CCO on the (110) surface of tungsten
functional: rev-vdW-DF2
shortest C-W distance (adsorbate C, surface W): 2.04 angstrom
shortest O-W distance (adsorbate O, surface W): 2.19 angstrom
C-C bond length of the adsorbed species: 1.38 angstrom
intra-adsorbate C–O bond length: 1.29 angstrom